{"formula": "Hf2In2N", "sg": "R-3m", "case": "at 4 GPa", "xc": "r2SCAN+SOC", "N(E) within ~0.2 eV of EF [states/eV per atom]": 0.346}
{"formula": "LiNi7", "sg": "Fm-3m", "xc": "AM05", "E_f [eV/atom]": 0.00}
{"formula": "AgIrS2", "sg": "R3m", "xc": "MVS", "CBM effective mass [m_e]": 0.30}
{"formula": "V2MoAu", "sg": "P4/mmm", "xc": "AM05", "N(E) within ~0.2 eV of EF [states/eV per atom]": 1.107, "average band velocity magnitude at EF [10⁵ m/s]": 2.699}
{"formula": "Ta2B", "sg": "R3m", "case": "at the lattice parameters of Zr2B", "xc": "HSE12s", "N(E) within ~0.2 eV of EF [states/eV per atom]": 0.691}
{"formula": "K3MgCoBiO6", "sg": "C2", "xc": "SevenNet-l3i5 (machine-learned potential)", "isotropic aggregate VS [km/s]": 2.892, "elastic Debye temperature θD [K]": 395.1}
{"formula": "CaF2", "sg": "Fm-3m", "xc": "DD-PBE0", "calculated band-gap energy [eV]": 12.60, "measured": "band gap = 12.0 eV (fluorite)"}
{"formula": "LaRu2GeP", "sg": "I4mm", "case": "-1% (001) biaxial strain", "xc": "r2SCAN", "N(E) within ~0.2 eV of EF [states/eV per atom]": 0.440, "E_strained − E_unstrained [meV per atom]": 3.451, "avg. in-plane stress (+ = tension) [GPa]": -3.027}
{"formula": "Al2BiSe", "sg": "R-3m", "xc": "HSE06", "remark": "doubtful", "average band velocity magnitude at EF [10⁵ m/s]": 11.18}
{"formula": "Zr4BN3", "sg": "Pm-3m", "xc": "HSE06", "remark": "doubtful: it includes the strain energy of another functional's geometry", "E_f [eV/atom]": -1.64}
{"formula": "Al7NAs6", "sg": "R3", "xc": "r2SCAN+D3(BJ)-ATM", "hole eff. mass (directional harmonic avg.) [m_e]": 0.593}
{"formula": "LaSe2", "sg": "C2/m", "xc": "PET-OMat-S (machine-learned potential)", "lowest zone-centre optic mode frequency (negative when imaginary) [cm⁻¹]": 52.92}